DFT results

Calculations on a surface Mo atom (bonded to 10 Mo, and to Cl and Mo of the adsorbate; 0.1 Å above the adsorbate-free surface's top heavy atom) beside the adsorbed product of the step MoO2Cl* → MoO2* + Cl* (earlier: MoO2Cl2 dissociates at its bond to Cl) on bare Mo(110) surface (areal coverage of 0.89 per square nanometer) with r²SCAN on r²SCAN+rVV10 geometries (remark: the product may have lower forms) yield an atoms-in-molecules (AIM) charge on Mo in the ground state of 0.24 e and a Bader charge of Mo with the core hole (hole charge included) of -0.20 e.